Calculated properties

Task: estimate the HSE06 ΔSCF on r2SCAN geometries result for the Be–Be complex (Be_Ga–Be_i) in GaN (charge +1, atom: Be with 3 N at 1.59 to 1.77 Å and 1 Be at 1.90 Å, part of the defect) (remark: such values missed their lab check, which had only other elements).
Answer: Be 1s core-level shift with respect to Be_Ga in the -1 charge state 1.60 eV

Q: What does HSE06 ΔSCF on r2SCAN geometries give for the Be–P complex (BeSi–PC) in 4H-SiC (4H polytype, charge -1, on the Si site with 4 C at 1.89 to 1.90 Å and the C site with 4 Si at 1.89 Å, atom: Be with 3 C at 1.85 to 1.86 Å and 1 P at 2.05 Å, part of the defect) (remark: such values missed their lab check, which had only other elements)?
A: The Be 1s core-level shift with respect to Be_Si in the -2 charge state is 0.20 eV.